Simulation summary

[HSE06] YPdZn [P-62m], (10-10) surface, 12.5 Å film (remark: doubtful: it includes the strain energy of another functional's geometry): surface energy = 1.4 J/m²
[BEEF-vdW] (112̄0)-oriented GaPd₂Sc surface [P6₃/mmc], thickness t = 10.6 Å (remark: doubtful: it includes the strain energy of another functional's geometry): surface energy = 1.3 J/m²
[r²SCAN+rVV10] (110)-oriented CuNi₃Fe₂ surface [P4/mmm], thickness t = 10.5 Å (remark: doubtful: it includes the strain energy of another functional's geometry): surface energy = 2.7 J/m²
[MACE-MPA-0 (machine-learned potential)] (110)-oriented Ga₅Ni₄Ru surface [P4/mmm], thickness t = 4.2 Å: surface energy = 1.2 J/m²
[HISS] (101̄0)-oriented Co₃Zr₂Hf surface [P3̄m1], thickness t = 7.7 Å (remark: doubtful: it includes the strain energy of another functional's geometry): surface energy = 2.6 J/m²
[PBEsol] (100)-oriented CuBaGe₃ surface [I4mm], thickness t = 9.0 Å: surface energy = 0.7 J/m²
[MACE-MPA-0 (machine-learned potential)] (101̄0)-oriented ZnCuRh₂Sc₄ surface [R3̄m], thickness t = 3.9 Å: surface energy = 1.3 J/m²
[PBEsol] (100)-oriented Sn₂CdBeAs₄ surface [I4̄], thickness t = 14.5 Å: surface energy = 0.7 J/m²